Simulation summary

H/Ru(0001) (1 ML, fcc hollow), reacted Co(CO)3(NO) (turned into C3HCoNO4 (with H from the slab, on H and Ru)), 0.99 nm⁻² coverage by r2SCAN on r2SCAN+rVV10 geometries (remark: other products may be lower) => adsorbate-modified work function 4.77 eV
clean Al(111), intact adsorbed SiH2Cl2, 0.91 nm⁻² coverage by r2SCAN on r2SCAN+rVV10 geometries (remark: partly dissociated, with a bond stretched by over 18%; at best metastable, as a reacted form is lower) => adsorbate-modified work function 4.48 eV